Computed values

monoclinic InKS (P2_1/m) (+3% biaxial strain in the (001) plane) was studied in PBEsol, where its computed minimum direct energy gap equals 1.190 eV. rhombohedral Zn2HgCd2S5 (R3m) was studied in HSE06, where its computed minimum direct energy gap equals 1.685 eV and its hole effective mass mh* harmonically averaged over directions equals 0.471 mₑ. cubic Sr4S3Se (Pm-3m) was studied in LDA, where its computed minimum direct energy gap equals 2.110 eV. tetragonal TlKH2F4 (I422) was studied in HSE06, where its computed minimum direct energy gap equals 6.568 eV. orthorhombic NbKO3 was studied in HSE06, where its computed minimum direct energy gap equals 4.236 eV. Within HSE06, C40 CrSi2 (P6_222) (-1.2% uniaxial strain along [0001]) is found to have a computed minimum direct energy gap of 1.441 eV. Experiment gives unstrained CrSi2 (P6222) a smallest direct gap of 0.67 eV (optical absorption). Ag2CdSnSeSTe2 (Cm) was studied in HSE06, where its computed minimum direct energy gap equals 0.477 eV. Within TASK, trigonal Ga2BP3 (P3m1) (-2.4% uniaxial strain along [0001]) is found to have a computed minimum direct energy gap of 1.359 eV. Within mBJ, orthorhombic ZnMg2O3 (Cmcm) is found to have a computed minimum direct energy gap of 5.645 eV. Within HSE06, orthorhombic SO2 (Ima2) is found to have a computed minimum direct energy gap of 4.837 eV. monoclinic GeSi7 (Cm) (-0.8% biaxial strain in the (001) plane) was studied in LC-ωPBE, where its computed minimum direct energy gap equals 5.806 eV, its elastic strain energy equals 1.837 meV per atom and its average in-plane normal stress (+ tensile, − compressive) equals -1.873 GPa. Within PBEsol, orthorhombic BeSiN2 (Pna2_1) is found to have a computed minimum direct energy gap of 5.120 eV. rhombohedral Zn3Cd2SSe4 (R3m) was studied in r2SCAN+rVV10, where its computed minimum direct energy gap equals 1.286 eV. LiBaAs (P63/mmc) was studied in SOGGA11-X, where its computed minimum direct energy gap equals 3.014 eV. B2AsSb (R3m) (+1.5% uniaxial strain along [1-100]) was studied in HSE06, where its computed minimum direct energy gap equals 1.920 eV. Within HSEsol, monoclinic SnCl3 (C2/m) (at 8 GPa) (remark: doubtful: the cells may differ in a second way, such as a distortion that only some of them made, so their differences needn't come from the stated change) is found to have a computed minimum direct energy gap of 2.615 eV.